Calculated properties

At the PBEsol (partly with r²SCAN force constants) + T-matrix and Boltzmann transport level, B(Ga) in alpha-Ga2O3 [No. 167] (defect charge +4, B in a relaxed off-site position, scattering by free carriers excluded, 1e20 defects per cm³, mean over crystal directions) (remark: the same calculation in r2SCAN missed its lab check on dopants that give free carriers; rough, as an atom is too loosely held to be harmonic) shows a κL (300 K, defect mass perturbation only) of 14.8 W/(m K).
At the r²SCAN + T-matrix and Boltzmann transport level, B(i) in wurtzite BeO (defects of charge +3 at 1×10²⁰ cm⁻³, no scattering by free electrons or holes, mean over crystal directions) (remark: this method missed its lab check on dopants that give free carriers; the defect's scattering is probably a little low) shows a κph at 300 K for a 20 nm phonon-boundary scattering length of 37.4 W/(m K), a κph at 300 K for a 100 nm phonon-boundary scattering length of 71.3 W/(m K) and a κph at 300 K for a 1000 nm phonon-boundary scattering length of 110 W/(m K).
According to PBEsol (partly with r²SCAN force constants) + T-matrix and Boltzmann transport, Pb on Si's site in beta-Si3N4 [P63/m] (neutral, 1e20 defects/cm³) (remark: the same calculation in r2SCAN missed its lab check; this method makes the pure crystal's conductivity far too high) has an in-plane (⊥ c) lattice thermal conductivity at 300 K of 34.4 W/(m K) and a phonon thermal conductivity parallel to the c-axis at T = 300 K of 67.7 W/(m K).
At the r²SCAN + T-matrix and Boltzmann transport level, Co on C's site in C [Fd-3m] (charge -2, 3 unpaired electrons, no free-carrier scattering, 1e20 defects/cm³) (remark: this method missed its lab check on dopants that give free carriers; leaves out scattering by the defect's spin or reorientation) shows a κL (300 K, defect mass perturbation only) of 658 W/(m K) and a lattice thermal conductivity at 300 K with defect scattering from force-constant changes only of 917 W/(m K).
According to r²SCAN + T-matrix and Boltzmann transport, Sb on Se's site in zinc-blende ZnSe [F-43m] (charge -1, no free-carrier scattering) (remark: this method missed its lab check on dopants that give free carriers; the defect's scattering is probably a little low; the change in the bonds probably reaches beyond the atoms calculated) has a lattice thermal conductivity κL (300 K, 1e17 defects/cm³) of 18.2 W/(m K), a kL (300 K, defect conc. 1e18 cm⁻³) of 18.1 W/(m K), a lattice heat conductivity for 1 × 10¹⁹ defects per cubic centimeter at 300 K of 17.8 W/(m K), a lattice heat conductivity for 1 × 10²⁰ defects per cubic centimetre at 300 K of 15.6 W/(m K) and a κL at 300 K with 1 × 10²¹ defects/cm³ of 9.61 W/(m K).
At the HSE06 (partly with r²SCAN force constants) + T-matrix and Boltzmann transport level, Sr(In) in ZnInGaO4 [No. 160] (ordered structure, charge state -1, phonon-carrier scattering neglected, defect concentration 1×10²⁰ cm⁻³, directionally averaged) (remark: the same calculation in r2SCAN missed its lab check on dopants that give free carriers; the defect's scattering is probably a little low; the real, disordered material conducts heat much less well) shows a κph at 300 K for a 20 nm phonon-boundary scattering length of 5.64 W/(m K), a κph at 300 K for a 100 nm phonon-boundary scattering length of 10.0 W/(m K) and a κph at 300 K for a 1000 nm phonon-boundary scattering length of 16.6 W/(m K).
According to PBEsol (partly with r²SCAN force constants) + T-matrix and Boltzmann transport, Cl(C) in 3C-SiC [No. 216] (net charge +2, 1 unpaired e⁻, 1E20 defects/cc, free-carrier scattering omitted) (remark: the same calculation in r2SCAN missed its lab check on dopants that give free carriers; the defect's scattering is probably a little low; leaves out scattering by the defect's spin or reorientation; may not be converged in the phonon mesh; from a small supercell, whose images affect the defect strongly) has a lattice thermal conductivity at 300 K with defect scattering from force-constant changes only of 254 W/(m K).
At the HSE06 (partly with r²SCAN force constants) + T-matrix and Boltzmann transport level, Na(In) in bixbyite In2O3 [No. 206] (In(C2) site, q = -2, without phonon-carrier scattering, n_def = 1e20 cm⁻³) (remark: the same calculation in r2SCAN missed its lab check on dopants that give free carriers; the defect's scattering is probably a little low; the change in the bonds probably reaches beyond the atoms calculated) shows a lattice thermal conductivity at 300 K with defect scattering from force-constant changes only of 11.1 W/(m K).
At the r²SCAN + T-matrix and Boltzmann transport level, oxygen vacancies in monoclinic ZrO2 [No. 14] (fourfold-coordinated O site, neutral, defect concentration 1×10²⁰ cm⁻³, directionally averaged) (remark: this method missed its lab check; the host's anharmonic force constants fit less well than usual; a lower structure may have been missed; this charge state may not be the stable one) shows a κph at 300 K for a 20 nm phonon-boundary scattering length of 5.02 W/(m K), a κph at 300 K for a 100 nm phonon-boundary scattering length of 7.34 W/(m K) and a κph at 300 K for a 1000 nm phonon-boundary scattering length of 9.53 W/(m K).
At the r²SCAN + T-matrix and Boltzmann transport level, B(O) in MgO (charge state 0, 3 unpaired spins) (remark: this method missed its lab check; leaves out scattering by the defect's spin or reorientation) shows a lattice thermal conductivity κL (300 K, 1e17 defects/cm³) of 53.8 W/(m K), a kL (300 K, defect conc. 1e18 cm⁻³) of 53.7 W/(m K), a lattice heat conductivity for 1 × 10¹⁹ defects per cubic centimeter at 300 K of 52.7 W/(m K), a lattice heat conductivity for 1 × 10²⁰ defects per cubic centimetre at 300 K of 45.8 W/(m K) and a κL at 300 K with 1 × 10²¹ defects/cm³ of 28.1 W/(m K).
At the r²SCAN + T-matrix and Boltzmann transport level, As(Te) in ZnTe (1×10²⁰ cm⁻³ of defects in the -1 charge state, neglecting phonon-carrier scattering) (remark: this method missed its lab check on dopants that give free carriers; the defect's scattering is probably a little low) shows a κph at 300 K for a 20 nm phonon-boundary scattering length of 2.83 W/(m K), a κph at 300 K for a 100 nm phonon-boundary scattering length of 5.95 W/(m K) and a κph at 300 K for a 1000 nm phonon-boundary scattering length of 11.6 W/(m K).
According to PBEsol (partly with r²SCAN force constants) + T-matrix and Boltzmann transport, Ta on Al's site in α-Al2O3 [R-3c] (neutral, 2 unpaired electrons, 1e20 defects/cm³, averaged over directions) (remark: the same calculation in r2SCAN missed its lab check; leaves out scattering by the defect's spin or reorientation; may not be converged in the phonon mesh; sensitive to a small gap between the defect's levels) has a κL (300 K, defect mass perturbation only) of 26.0 W/(m K) and a lattice thermal conductivity at 300 K with defect scattering from force-constant changes only of 28.7 W/(m K).